Computed values

TiN(001)/m-HfO₂(010)/TiN(001) (+7.5 O/nm²), Hf atom (bonded to 7 O at 2.04 to 2.38 Å; 2.1 Å from the defect's centre; 3.2 Å into the monoclinic HfO2(010) from the electrode's outer plane) at an O vacancy (2.1 Å into the monoclinic HfO2(010) from the electrode's outer plane) in a stack
functional: LAK ΔSCF on r²SCAN geometries
remark: atoms' shifts narrowly missed their lab check; one small model of the interface; includes a wider rearrangement of the stack; the oxide's binding energies are probably too high
Hf 4f chemical shift with respect to HfF₄ vapour (solid's binding energy from the Fermi level, vapour's from the vacuum level): -8.17 eV